[optB88-vdW//r2SCAN+rVV10] amorphous TiO2 with 4.1 OH per nm², methoxo(methyl)bis(methylcyclopentadienyl)hafnium adsorbed, 1.46 nm² cell (remark: not checked against measurements; one patch of a glass that a learned potential made): molecular adsorption energy, E(surface + molecule) − E(surface) − E(molecule) = -1.68 eV
[r2SCAN+rVV10] one Sb atom on a free-standing 1H-MoSe₂ sheet with an O impurity on one Se site of the upper surface (remark: this method missed its lab check): adsorption energy at the most stable site, relative to the isolated atom (positive = bound) = 0.44 eV, relative energy of the permeation transition state (reference: isolated atom) = 4.11 eV, energy of the Sb atom at its global minimum site, bulk Sb as reference = 2.35 eV, energy change on moving one Sb atom from the bulk to the transition state for crossing the sheet = 6.90 eV, energy relative to an adatom on the pristine sheet at its deepest site = -0.16 eV, transition-state energy for passing through the sheet, relative to an adatom on the pristine sheet = 4.39 eV
[r2SCAN-D4/SMD//B3LYP-D4] wet-etch step in which aqueous H₂PO₄⁻ breaks the Zr-O bond of the ZrO₂ cluster model Zr(OH)₃-OZr(OH)₃, 3 extra explicit H2O, [etchant] = 1 M, incoming ligand coordinates to the metal first (remark: this method missed its lab check; includes the metal's uptake of water; the metal may hold too few waters; forms with a further bridge, which can be much lower, were left out): Gibbs free energy of the third intermediate (bond intact, new non-water ligand on the metal) relative to the separated reactants at 25 °C = -120.2 kJ mol⁻¹, ΔG‡ of TS4 (Zr–O bond scission) measured from the separated reactants at 25 °C = -76.6 kJ mol⁻¹, ΔGPC relative to isolated reactants (T = 25 °C) = -81.0 kJ mol⁻¹
[r2SCAN+rVV10 + spin-orbit coupling] In_Sn in free-standing monolayer 1T-SnS₂ (remark: such values missed their lab check): transition level (+/-) above Ev = 0.50 eV, transition level (+/-) below Ec = 1.46 eV, Fermi-level position of the +1/-1 charge-state transition, with the vacuum level as zero = -6.61 eV
[transition-state theory on r2SCAN+rVV10] H-covered 4H-SiC(000-1) surface with steps one bilayer high, reaction Al(CH3)3(g) + H* → Al(CH3)2* + CH4(g) (exchange with a surface group; the two bonds swap partners) at a surface Si atom at a step's edge, 2.62 nm² supercell (remark: not checked against measurements): log rate (base 10, s⁻¹ per free site) with the gas at 1 Torr as the initial state, at 1100 °C = -3.9, log rate (base 10, s⁻¹ per free site) with the gas at 1 Torr as the initial state, at 1350 °C = -3.2, log rate (base 10, s⁻¹ per free site) with the gas at 1 Torr as the initial state, at 1600 °C = -2.6, lg(k/s⁻¹), adsorbed state → TS, at 1100 °C = 5.6, lg(k/s⁻¹), adsorbed state → TS, at 1350 °C = 6.6, lg(k/s⁻¹), adsorbed state → TS, at 1600 °C = 7.4
[ωB97M-V//PBE0-D3(BJ)] gaseous [Mo(OEt)5]2 (remark: a ground state's spin is unsure): open-shell broken-symmetry singlet energy relative to the triplet = 0.1 kJ mol⁻¹
[r2SCAN+rVV10 with HSE06 band edges] As₂Se₃ in C2/m, Si interstitial (Siᵢ) (remark: a lower state may be missing; a charge may not be stable; this method missed its lab check): double donor level (2+/+) above Ev = 0.78 eV, double donor level (2+/+) below Ec = 0.28 eV, donor level (+/0) above Ev = 0.81 eV, donor level (+/0) below Ec = 0.26 eV
[r2SCAN+rVV10] bare Mo(110), reaction [C4H9S]* + HfCl4 → Cl* + [C4H9S]HfCl3* at a full inhibitor layer of butanethiol (bound by BuSH → C4H9S* + ½ H2; 5.9 per nm²), less one molecule per cell,, 1.54 nm² cell (remark: not checked against measurements; the top may be a constrained point on the way into the layer): transition-state level, with the zero of energy at the separated reactants = 1.31 eV
[DLPNO-CCSD(T)/CBS//B3LYP-D4 plus ωB97M-V/SMD solvation] H₂O + Ti(OH)₃(OHf(OH)₃) → Hf(OH)₄ + Ti(OH)₄ (in water), 1 mol dm⁻³ in pure water, undissociated forms, no explicit solvent (remark: checked against only a few measurements): ΔG_rxn at 25 °C = 25.1 kJ mol⁻¹
[ωB97M-V//ωB97X-D3(BJ)] gas-phase ion-pair formation e⁻ + AlCl(OiPr) → Al(OiPr)⁺ + Cl⁻ + e⁻ (remark: not checked against measurements): thermochemical reaction threshold ΔE(0 K) = 7.90 eV
[r2SCAN+rVV10] unsupported 8-cation-layer (011) slab cleaved from ferroelectric o-HfO₂ (Pca21), polarization along c, 2 F⁻ adsorbed on the positive surface and 2 O replaced by F on the negative surface per 37 Å² cell (remark: the same calculation in HSE06 missed its lab check; it may have no barrier to the lower form; only metastable; the k-mesh can miss a band edge): bulk-based ionization potential (IP) of the positive polar face = 6.30 eV, E_vac − E_VBM(bulk) at the negative polar surface = 5.94 eV
[r2SCAN with semicore states] amorphous InGaZnO₄ with a low mass density of 4.75 g cm⁻³, O atom (bonded to 3 In at 2.11 to 2.26 Å), quenched sample no. 1, free of defects (remark: such values missed their lab check; a learned potential made the glass): oxygen-17 quadrupolar coupling C_Q = 3.65 MHz
[DD-PBE0] oxygen vacancy in amorphous mixed In–Ga oxide, metal ratio In:Ga = 2:1, mean over samples (remark: a learned potential made the glass; not checked against measurements; some of its traps are shallow in r2SCAN, and may ionise in a larger cell): EC − ε(+2/0) with each charge state at its lowest-energy site = -0.19 eV
[HSE06 ΔSCF on r2SCAN geometries] non-crystalline In–Ga–Zn oxide with [In]:[Ga]:[Zn] = 2:1:3, In atom (with a share of the trapped electrons; neighbours O at 2.10, 2.17 and 2.28 Å; nearest metal Ga at 2.66 Å; 1.72 Å from the defect) at an O vacancy holding one H (charge -1; as H on metal; the missing O was bonded to 1 In, 2 Ga and 1 Zn; nearest metals Ga at 1.3 Å, In at 1.7 Å, Zn at 2.7 Å, Ga at 3.1 Å and Zn at 3.3 Å) (remark: not checked against measurements; a learned potential made the glass; metals trap two of the electrons, and in HSE06 such forms are almost never as stable as charge +1; without the cell's charged background, about 0.2 eV higher per unit of positive charge): ΔBE(In 3d) relative to the In mean in the defect-free film = -0.13 eV
[scalar-relativistic MP2] Al + Y system (two neutral atoms in free space), most stable electronic state found within the spin-unrestricted approach (remark: less sure, as one determinant describes the pair poorly; unlike r2SCAN's): net number of unpaired spins at a separation of 2.4 Å = 4
[LAK on r2SCAN geometries] non-crystalline In–Ga–Zn oxide with [In]:[Ga]:[Zn] = 2:2:1, O atom (bonded to 2 In, 1 Ga and 1 Zn at 1.94 to 2.24 Å) (the 2nd highest in coupling of 3 such), quenched sample no. 1, free of defects (remark: such values missed their lab check; a learned potential made the glass): oxygen-17 quadrupolar coupling C_Q = 1.75 MHz